amorphous SiO2 with 4.1 OH per nm², HfCl4 adsorbed on a full inhibitor layer of (dimethylamino)trimethylsilane (bound by SiMe3(NMe2) + H* → SiC3H9* + C2H7N; 2.8 per nm²), 1.45 nm² cell by transition-state theory on ωB97M-V//r2SCAN+rVV10 (remark: not checked against measurements; one patch of a glass that a learned potential made; the slab has a lower form; with estimated vibrations) -> Arrhenius activation energy for molecular desorption (250 °C) 0.51 eV, log10(k_des/s⁻¹) for molecular desorption at 150 °C 10.4, log10(k_des/s⁻¹) for molecular desorption at 250 °C 11.6, log10(k_des/s⁻¹) for molecular desorption at 350 °C 12.4
amorphous Si3N4 with 4.3×10¹⁴ cm⁻² NH2 and 4.3×10¹⁴ cm⁻² NH, bis(cyclopentadienyl)ruthenium adsorbed on a full inhibitor layer of acetic acid (bound by AcOH + NH2* → C2H3O2* + NH3; 4.3 per nm²), 1.16 nm² cell by transition-state theory on optB88-vdW//r2SCAN+rVV10 (remark: not checked against measurements; one patch of a glass that a learned potential made; the slab has a lower form; with estimated vibrations) -> Arrhenius activation energy for molecular desorption (250 °C) 0.83 eV, log10(k_des/s⁻¹) for molecular desorption at 150 °C 6.4, log10(k_des/s⁻¹) for molecular desorption at 250 °C 8.3, log10(k_des/s⁻¹) for molecular desorption at 350 °C 9.6